compound	space group	case	theory	remark	result
BiRhSe	Pbca	temperature: 600, bands: hse06, carriers: electrons, doping: 19	AMSET without the carriers' screening of phonons (r2SCAN's bands fitted to HSE06's, with spin-orbit coupling)	-	n-type Seebeck coefficient S (10¹⁹ cm⁻³, 600 K, AMSET) -372 uV/K; maximum n-type power factor at 600 K (AMSET) 81.7 μW/(cm K²); maximum n-type power factor along the best axis at 600 K (AMSET) 103.7 μW/(cm K²); ratio of the maximum n-type power factor along the best axis to the worst-axis power factor at the same carrier concentration (AMSET, 600 K) 2.1; zT_max (n-type, 600 K, assumed κ_lat) 1.75
SrCaPt2Cd	Pnma	-	r2SCAN meta-GGA	-	D_calc 8.84 g/cm3; signed distance to the hull of all other phases (positive above) 89 meV/atom; cohesive energy E_c 4.03 eV atom⁻¹; electronic DOS g(E_F) 0.34 per eV per atom
Ca₈MgNiPtCd	Imm2	-	r2SCAN meta-GGA	-	bulk modulus B_0 31 GPa
MoBO₃	R3̄c	temperature: 300	Boltzmann equation in r2SCAN+U	without scattering by spins	Tr(κ_ph)/3 at 300 K from the phonon Boltzmann equation at the r2SCAN+U level 37.56 W/m-K; lowest directional κ_L at 300 K (r²SCAN+U) 34.4 W/m-K; ratio of κ_ph along the most conductive direction to that along the least conductive (300 K, Boltzmann equation, r²SCAN+U) 1.14
Al₂SbAs	I4̄2d	(211) surface	r2SCAN meta-GGA	-	surface energy per unit area 0.82 J/m^2
GaAlN₂	I4̄2d	start: r²SCAN	G₀W₀@r2SCAN	-	lowest direct E_g^QP (G0W0 from r2SCAN) 4.72 eV; minimum direct gap minus fundamental gap from G0W0 on top of r2SCAN 0.00 eV
ScI₃	R3̄c	-	G₀W₀@r2SCAN (with r2SCAN's spin-orbit coupling added)	-	calculated lowest direct energy gap at the G0W0 level including spin–orbit interaction 2.93 eV; calculated difference between the direct and fundamental band gaps (G0W0+SOC) 0.00 eV
MgIn4N5	I-4	-	G₀W₀@r2SCAN	-	G0W0/r2SCAN relative band narrowing at E_F 2 %; G0W0 occupied bandwidth (r2SCAN starting point) 5.46 eV; quasiparticle renormalization factor Z at E_F from G₀W₀ on top of r²SCAN 0.57
CsTl₂CuTiTe₄	P2₁2₁2₁	-	DFT (PBEsol)	-	bulk modulus B_0 18 GPa
HfSnO₄	Pmn2₁	-	DD-RSH-CAM with spin-orbit coupling	-	calculated DD-RSH-CAM minimum direct gap minus fundamental gap 0.00 eV
MgTe₅	C2	-	r2SCAN+rVV10	-	atomic volume 32.5 Å3/atom
Ba₄In₈AsP₇	P3m1	-	r2SCAN+rVV10	-	net magnetic moment μ 0.00 Bohr magnetons per atom
Pt₂Te₃	P6₃/mmc	-	DFT-LDA	-	net magnetic moment μ 0.00 Bohr magnetons per atom
Pt₄ZnB₂	P3̄m1	-	r2SCAN meta-GGA	-	atomic volume 13.0 Å3/atom
Sc₂CuGa₈	P4/mmm	(113) surface	r2SCAN meta-GGA	-	electron work function 4.32 eV
Be₂SnSiP₄	I4̄	-	r2SCAN meta-GGA	-	κ_L along the highest-κ direction at 300 K (r2SCAN, BTE) 46.24 W/m-K
ZrSn₃O₈	Pmn2₁	-	r2SCAN, Reuss's bound at 300 K	-	B_R (300 K, r2SCAN) 198.0 GPa
ZnAu2O4	I41/amd	-	r2SCAN meta-GGA	-	net magnetic moment μ 0.00 Bohr magnetons per atom
Be₂PdO₃	P4₂/mmc	-	DD-RSH-CAM with spin-orbit coupling	-	calculated energy gap 3.38 eV
LaY₃Rh₃PtSbTe₃	R3m	(112̄0) surface	r2SCAN+rVV10	-	ionization energy 3.44 eV
ReTcB₄	Pmma	-	r2SCAN meta-GGA	-	atomic volume 9.0 Å3/atom
Ba2ZnN2	I4/mmm	-	r2SCAN meta-GGA	-	bulk modulus B_0 58 GPa
WMoS4	P-3m1	temperature: 300	Boltzmann equation in r2SCAN+rVV10	-	average κ_L at 300 K (BTE, r2SCAN) 97.19 W/m-K; minimum over directions of the lattice thermal conductivity κ_l at 300 K from r2SCAN Boltzmann transport 1.01 W/m-K; lattice thermal conductivity anisotropy κ_max/κ_min at 300 K (dispersion-corrected r2SCAN) 143.7; r2SCAN+vdW average phonon linewidth-to-frequency ratio at 300 K 0.2 %; wave-like tunneling fraction of the lattice thermal conductivity at 300 K from the Boltzmann transport equation with r2SCAN 0.06 %
K₁₄TlY₁₀Sc₅S₃₀	C2/m	-	HSE06 hybrid DFT	-	calculated energy gap 3.07 eV